Computed values

HISS + one-dimensional multiphonon theory with HSE06 coupling gives Tc substituting for Si in 4H-carborundum (k configuration on the Si sublattice, M(q = +1) = 2 μ_B, M(q = 0) = 1 μ_B) (remark: from an extrapolated curve; other routes probably dominate; depends on where the coupling is taken; such values missed their lab check badly, and real capture can be far faster) a direct non-radiative multiphonon capture cross-section for electrons at 300 K, defect initially in charge state +1 of 1.3e-23 cm².
DD-r2SCAN + one-dimensional multiphonon theory with HSE06 coupling predicts that Ru substituting for Ga in gallium mononitride (overall spin moment 1 μB when the defect charge is +2, 0 μB when it is +1) (remark: other routes probably dominate; such values missed their lab check badly, and real capture can be far faster) has a direct MPE hole capture cross section at 300 K (initial charge +1) of 4.7e-20 cm².
r2SCAN + one-dimensional multiphonon theory with HSE06 coupling predicts that Cd on Si's site in zinc-blende SiGe (F-43m) (an ordered alloy, net spin 1 μB at charge -1 and 0 μB at charge -2) (remark: less sure for a partly filled level; the carrier changes its orbital on the way; other routes probably dominate; such values missed their lab check badly, and real capture can be far faster) has a direct non-radiative multiphonon capture cross-section for electrons at 300 K, defect initially in charge state -1 of 1.2e-20 cm².
r2SCAN + one-dimensional multiphonon theory with HSE06 coupling predicts that an Au interstitial in beta-trisilicon tetranitride (P63/m, #176) (overall spin moment 1 μB when the defect charge is 0, 0 μB when it is -1) (remark: other routes probably dominate; such values missed their lab check badly, and real capture can be far faster) has a direct MPE hole capture cross section at 300 K (initial charge -1) of 5.3e-20 cm².
HSE06 + one-dimensional multiphonon theory predicts that the complex formed by substitutional Au and substitutional Sb in elemental silicon (overall spin moment 2 μB when the defect charge is 0, 1 μB when it is -1) (remark: the spin is unsure; from an extrapolated curve; other routes probably dominate; such values missed their lab check badly, and real capture can be far faster) has a direct MPE hole capture cross section at 300 K (initial charge -1) of 4.9e-21 cm², a direct MPE hole capture cross section at 450 K (initial charge -1) of 5.7e-19 cm², a direct multiphonon rate coefficient for hole capture at T = 300 K into the defect with initial charge q = -1 of 7.6e-14 cm³/s and a local Arrhenius activation energy of the cross-section for capturing a hole at charge -1, near 300 K of 0.34 eV.
r2SCAN + one-dimensional multiphonon theory with HSE06 coupling predicts that a Rh interstitial in baddeleyite-type hafnium(IV) oxide (overall spin moment 1 μB when the defect charge is 0, 0 μB when it is -1) (remark: one charge is never the lowest (negative U); one vibration describes it poorly; such values missed their lab check badly, and real capture can be far faster) has a direct non-radiative multiphonon capture cross-section for electrons at 300 K, defect initially in charge state 0 of 1.3e-15 cm².
r2SCAN + one-dimensional multiphonon theory with HSE06 coupling gives Al on Zn's site next to a vacancy of O in InGaZnO4 (P2/m) (with its cations ordered, on the O site with 3 In + 1 Zn neighbours at a mean 2.12 Å, net spin 0 μB at charge +3 and 1 μB at charge +2) (remark: one charge is never the lowest (negative U); the pair isn't bound at some charges; from an extrapolated curve; near or past the s-wave limit, so it only shows fast capture; such values missed their lab check badly, and real capture can be far faster) a direct non-radiative multiphonon capture cross-section for electrons at 300 K, defect initially in charge state +3 of 3.2e-12 cm².
HSE06 + one-dimensional multiphonon theory predicts that Bi on Si's site in alpha-quartz SiO2 (P3221) (net spin 0 μB at charge +1 and 1 μB at charge 0) (remark: such values missed their lab check badly, and real capture can be far faster) has a direct MPE hole capture cross section at 300 K (initial charge 0) of 1.1e-16 cm², a direct MPE hole capture cross section at 150 K (initial charge 0) of 8.9e-17 cm², a direct MPE hole capture cross section at 450 K (initial charge 0) of 1.5e-16 cm², a direct multiphonon rate coefficient for hole capture at T = 300 K into the defect with initial charge q = 0 of 6.4e-10 cm³/s and a local Arrhenius activation energy of the cross-section for capturing a hole at charge 0, near 300 K of 0.02 eV.
DD-r2SCAN + one-dimensional multiphonon theory with HSE06 coupling predicts that Os on Al's site in α-Al2O3 (R-3c) (net spin 2 μB at charge +3 and 3 μB at charge +2) (remark: the repulsion is overstated; such values missed their lab check badly, and real capture can be far faster) has a direct MPE hole capture cross section at 300 K (initial charge +2) of 5.7e-21 cm².
HSE06 + one-dimensional multiphonon theory predicts that an In-site vacancy in CuAu-I ordered In0.5Ga0.5As (P-4m2, #115) (overall spin moment 1 μB when the defect charge is 0, 2 μB when it is -1) (remark: a lower electronic state was found; such values missed their lab check badly, and real capture can be far faster) has a direct non-radiative multiphonon capture cross-section for electrons at 300 K, defect initially in charge state 0 of 3.9e-18 cm², a direct non-radiative multiphonon capture cross-section for electrons at 150 K, defect initially in charge state 0 of 3.1e-18 cm², a direct non-radiative multiphonon capture cross-section for electrons at 450 K, defect initially in charge state 0 of 3.5e-18 cm², a Cn (300 K, direct multiphonon capture, defect charge q = 0 before capture) of 2.3e-10 cm³/s and a local Arrhenius activation energy of the electron-capture cross-section σn at about 300 K, trap charge 0 before capture of 0.00 eV.
r2SCAN + one-dimensional multiphonon theory with HSE06 coupling gives Ga on P's site in zinc-blende InP (F-43m) (net spin 2 μB at charge 0 and 1 μB at charge -1) (remark: the spin is unsure; from an extrapolated curve; other routes probably dominate; such values missed their lab check badly, and real capture can be far faster) a direct MPE hole capture cross section at 300 K (initial charge -1) of 2.5e-16 cm².
HSE06 + one-dimensional multiphonon theory gives vanadium (V, which isn't a vacancy) on In's site in bixbyite In2O3 (Ia-3) (on the In site with 6 O neighbours at a mean 2.19 Å, net spin 0 μB at charge +2 and 1 μB at charge +1) (remark: the host also self-traps holes; the repulsion is overstated; such values missed their lab check badly, and real capture can be far faster) a direct MPE hole capture cross section at 300 K (initial charge +1) of 1.6e-22 cm², a direct MPE hole capture cross section at 150 K (initial charge +1) of 1.8e-24 cm², a direct MPE hole capture cross section at 450 K (initial charge +1) of 1.6e-21 cm², a direct multiphonon rate coefficient for hole capture at T = 300 K into the defect with initial charge q = +1 of 8.1e-16 cm³/s and a local Arrhenius activation energy of the cross-section for capturing a hole at charge +1, near 300 K of 0.16 eV.
r2SCAN + one-dimensional multiphonon theory with HSE06 coupling predicts that a Ga-site vacancy in monoclinic gallium sesquioxide (4-fold O-coordinated Ga site, mean distance 1.84 Å, total magnetic moment 2 μB for q = +1 and 1 μB for q = 0) (remark: the same atoms are lower as another defect; one charge is never the lowest (negative U); the spin is unsure; the host also self-traps holes; from an extrapolated curve; such values missed their lab check badly, and real capture can be far faster) has a direct MPE hole capture cross section at 300 K (initial charge 0) of 1.1e-15 cm².
HSE06 + one-dimensional multiphonon theory gives Te on O's site in monoclinic ZrO2 (P21/c) (on the O site with 4 Zr neighbours at a mean 2.21 Å, net spin 1 μB at charge +5 and 0 μB at charge +4, in a metastable form at charge +5) (remark: it has rearranged away from the named sites; one charge is never the lowest (negative U); an unsure charge correction; the host also self-traps holes; the repulsion is overstated; such values missed their lab check badly, and real capture can be far faster) a direct MPE hole capture cross section at 300 K (initial charge +4) of 4.3e-23 cm², a direct MPE hole capture cross section at 450 K (initial charge +4) of 5.1e-22 cm², a direct multiphonon rate coefficient for hole capture at T = 300 K into the defect with initial charge q = +4 of 2.8e-16 cm³/s and a local Arrhenius activation energy of the cross-section for capturing a hole at charge +4, near 300 K of 0.17 eV.